Calculated properties

At the RPBE level, a Si dangling bond (backed by two Si and one O) near the interface of Al2O3 on Si(001) (0.6 Å into the Si from interface 2, the lower (001) face of Si against Al2O3, total charge 0, reaction: Si-H + HF → Si-F + H2) (remark: one path at one site in one model; not checked against measurements) shows an energy of the initial state with respect to a lone neutral passivated site and a free HF molecule of 0.63 eV, a ΔE of the final state (reference: passivated site alone at q = 0 and free HF) of -0.47 eV and an energy of the separated products relative to the separated reactants of -1.08 eV.